Calculated properties

We ran r2SCAN+rVV10 on a free-standing (011) film of 8 cation layers cut from polar orthorhombic (Pca21) HfO2 (polar axis c, with 1 × (3 O replaced by 2 N) on each face per 37 Å² cell) (remark: not checked against measurements; includes the effect of the field from its faces' net charge; the bare film is only metastable) and found that its energy change from the bare film (per 3 O replaced by 2 N, taking up NH3 and giving off H2O, negative if favorable) is 4.245 eV.
When an unsupported 2-cation-layer Hf₀.₅Zr₀.₅O₂ (001) slab cleaved from the monoclinic P21/c phase (Hf and Zr alternating plane by plane, 2 surface O swapped for 2 F apiece on each side of a cell of area 27 Å²) is calculated with LDA on r2SCAN+rVV10 geometries (remark: not checked against measurements; the bare film is only metastable), the energy change from the bare film (per O replaced by 2 F, taking up HF and giving off H2O, negative if favorable) is -2.584 eV.
When a slab model of the orthorhombic Pca21 ZrO₂ (101) surface (free-standing, 8 cation layers) (polarization along c, HF adsorbed on both sides, 1 per side per 37 Å² surface cell) is calculated with LDA on r2SCAN+rVV10 geometries (remark: not checked against measurements; includes the effect of the field from its faces' net charge; the bare film is only metastable; it may have no barrier to the lower form; only metastable), the energy change from the bare film (per HF taken up, negative if favorable) is -2.884 eV.